Crystal, Symmetry, System, Functional, Remark, Result
Co3FePdNi3, P4mm, -, PBEsol, -, formation energy 0.04 eV/atom
Cd2 S3 Sn1, "C2/c, No. 15", -, HSE06, doubtful: it includes the strain energy of another functional's geometry, formation energy -0.55 eV/atom
rhombohedral bismuth selenide, -, -1% axial strain in the [11-20] direction, PET-OMat-S+D3(BJ) (machine-learned potential), -, "energy relative to the unstrained cell 0.398 meV/atom; uniaxial stress, positive in tension -0.474 GPa"
Al2 Ba1 O6 Zr1, "P2_1/c, No. 14", at 5 GPa, PBEsol, -, hole mass (harmonic mean over directions) 1.405 m_e